According to a mean-field microkinetic model on rev-vdW-DF2 (worse than guessing on published processes), thermal ALD growth of Ir on Ir(111) from alternating pulses of [Ir(Me-amd)(CO)2] and HCOOH (doses: 10 Pa for 2 s then 100 Pa for 10 s, with 5 s purges, Me-amd: N,N'-dimethylacetamidinate) (remark: this model missed its lab check; the model has no sink for the precursor's carbon, so any that stays limits growth; no growth of Ir, with solid C favoured; that may be false, as this functional puts deposition too far uphill) has a net Ir growth per cycle (100 °C) of 0.035 atoms/nm².

According to r2SCAN+rVV10//rev-vdW-DF2, splitting of chemisorbed CH3CH into adsorbed CH3C and a hydrogen adatom on Si-terminated CoSi2(111) (remark: not checked against measurements) has a reaction energy (each species adsorbed separately) of 0.60 eV.

At the rev-vdW-DF2//r2SCAN+rVV10 level, the reaction O(surface) + F2(g) → 2 F(surface) + 1/2 O2(g) on initially bare (010) surface of α-MoO3 after O → 2 F exchange at 1.5 O sites per nm² (in-plane supercell area: 1.29 nm2) (remark: not checked against measurements; the slab may be too thin) shows a mean reaction energy (from zero up to this coverage) of -3.19 eV.

At the r2SCAN+rVV10//rev-vdW-DF2 level, CCCCC adsorbed on an aluminum-terminated γ-TiAl(110) slab (remark: the same calculation in rev-vdW-DF2 missed its lab check; the slab's lower magnetic state isn't used) shows a formation energy (against CH4(g) and H2(g)) of 7.20 eV.

At the PBEsol ΔSCF on HSE06 geometries level, a Si atom (bonded to 1 O at 1.68 Å and 2 Si at 2.37 to 2.41 Å; 1.4 Å from the defect's centre; 0.6 Å into the Si0.75Ge0.25 from the interface) at an O vacancy (charge 0; 0.2 Å into the Si0.75Ge0.25 from the interface) in a stack of SiO2 on Si0.75Ge0.25(001) pseudomorphic to Si (remark: atoms' shifts narrowly missed their lab check; one small model of the interface; the alloy is an ordered stand-in; the frozen core made Si's shifts 12% too large in test molecules) shows a core-level Si 2p binding-energy shift (relative to the mean line inside the Si0.75Ge0.25 without the defect) of 1.20 eV, an initial-state part of the Si 2p shift (relative to the mean line inside the Si0.75Ge0.25 without the defect) of 1.08 eV and a final-state (screening) part of the Si 2p shift (relative to the mean line inside the Si0.75Ge0.25 without the defect) of 0.12 eV.

At the CCSD(T)//ωB97X-D3(BJ) level, the gas-phase ion-pair formation e⁻ + CHCl=CHCl → CHClCCl⁺ + H⁻ + e⁻ (parent molecule: (Z)-1,2-dichloroethylene) (remark: not checked against measurements) shows a thermochemical threshold energy at 0 K of 12.64 eV.

According to transition-state theory on r2SCAN+rVV10, RuO4 adsorbed on a full inhibitor layer of butyl(dimethylamino)dimethylsilane (bound by SiMe2(nBu)(NMe2) + H* → SiC6H15* + C2H7N; 2.1 per nm²) on amorphous SiO2 with 4.1 OH/nm² (1.45 nm² periodic slab model) (remark: not checked against measurements; one patch of a glass that a learned potential made; the slab has a lower form; with estimated vibrations) has a Arrhenius activation energy of molecular desorption (250 °C) of 0.49 eV, a log10 of the prefactor of molecular desorption in s⁻¹ (250 °C) of 15.4, a log10 of the rate constant of molecular desorption in s⁻¹ (150 °C) of 9.5, a log10 of the rate constant of molecular desorption in s⁻¹ (250 °C) of 10.7 and a log10 of the rate constant of molecular desorption in s⁻¹ (350 °C) of 11.4.

According to r2SCAN+rVV10, the reaction CH3* + H* → CH4(g) (recombinative desorption) at two neighbouring top atoms (Al-CH3 and Ga-H) on otherwise H-covered GaN(0001) (H on three top atoms in four, 1.05 nm² cell) has a C-H distance at the transition state (a bond that the reaction forms) of 1.38 Å, a Al-C distance at the transition state (a bond that the reaction breaks) of 2.13 Å, a Ga-H distance at the transition state (a bond that the reaction breaks) of 1.93 Å and a lower bound on the transition state's imaginary frequency of 1091 cm-1.

According to transition-state theory on HSE06-D3(BJ)//r2SCAN+rVV10, bis(cyclopentadienyl)dimethylhafnium adsorbed on a full inhibitor layer of aniline (bound by aniline + OH* → C6H6N* + H2O; 4.2 per nm²), less one molecule per cell, on amorphous HfO2 with 6.7 OH/nm² (1.19 nm² surface unit cell, gas-phase pressure of 10 Pa) (remark: not checked against measurements; one patch of a glass that a learned potential made; with estimated vibrations) has a log10 of the equilibrium fractional coverage by the intact molecule, ignoring reactions (250 °C) of -6.6.

At the ωB97X-D3(BJ) level, gaseous MoOBr2 (name: dibromooxomolybdenum) shows a harmonic wavenumber (mode 1 of 6 in ascending order) of 69 cm-1, a harmonic wavenumber (mode 2 of 6 in ascending order) of 101 cm-1, a harmonic wavenumber (mode 3 of 6 in ascending order) of 178 cm-1, a harmonic wavenumber (mode 4 of 6 in ascending order) of 270 cm-1, a harmonic wavenumber (mode 5 of 6 in ascending order) of 352 cm-1 and a harmonic wavenumber (mode 6 of 6 in ascending order) of 1113 cm-1.

According to r2SCAN+rVV10, a freestanding (001)-oriented rutile SnO2 (P42/mnm) film 8 cation layers thick (before adsorption) (remark: this method missed its lab check) has a change from the bulk in the spacing between cation layers 1 and 2 (counted from the surface, mean of both faces) of -21.6 %, a change from the bulk in the spacing between cation layers 2 and 3 (counted from the surface, mean of both faces) of 14.3 %, a change from the bulk in the spacing between cation layers 3 and 4 (counted from the surface, mean of both faces) of -9.2 % and a change from the bulk in the spacing between cation layers 4 and 5 (counted from the surface, mean of both faces) of 8.2 %.

At the r2SCAN+rVV10//rev-vdW-DF2 level, the reaction SiC* → C* + Si* on Ru/Si-terminated CsCl-type RuSi(110) (remark: not checked against measurements) shows a reaction energy (each species adsorbed separately) of 0.17 eV.